Computed values

According to DFT-r2SCAN, a Mo_i center in zinc-blende BP (electrically neutral) has a distance from Mo to B (the nearest B) of 2.09 Å, a distance from Mo to B (the 2nd to 4th nearest B) of 2.13 Å, a distance from Mo to P (the 3 nearest P) of 2.42 Å and a distance from Mo to P (the 4th to 6th nearest P) of 2.44 Å.

At the r2SCAN+rVV10 level, the band of the O-H stretch of OH bonded to Ga and In (mixed with the O-H stretch of OH bonded to two Zn; one mode per cell) at the reacting site after the step O-H* + O-SiH3* → (O)2SiH2* + H2 (earlier: SiH3(NiPr2) binds at O-H and loses NiPr2 as HNiPr2) on amorphous InGaZnO4 with 6.9 OH/nm² (in-plane cell area of 1.2 nm²) (remark: one small patch, and a learned potential made the glass; the product may have lower forms) shows a mean length of the stretching bonds of 0.965 Å, a Cartesian force constant between the bond's two atoms (along the bond) of 48.8 eV/Å² and a share of the named motion in the band of 80 %.

According to rev-vdW-DF2//r2SCAN+rVV10, the reaction N-H* + Zr(OMe)4 → N-Zr(OMe)3* + MeOH (first ligand exchange) on β-Si3N4(0001) with respective NH2 and NH surface densities of 6.0 and 6.0 nm⁻² (in-plane supercell area of 1.50 nm²) (remark: r2SCAN+rVV10 missed its lab check on barriers) has an activation barrier (from the adsorbed state) of 0.72 eV, a transition-state energy (relative to the separated reactants) of -0.27 eV and a reverse barrier (from the adsorbed products) of 0.27 eV.

At the binary-encounter-Bethe (BEB) theory on G0W0 levels//ωB97X-D3(BJ) level, gaseous CH2=CMeCOOMe (name: methyl methacrylate) (remark: not checked against measurements) shows an electron energy at the peak of the ionization cross section of 81 eV.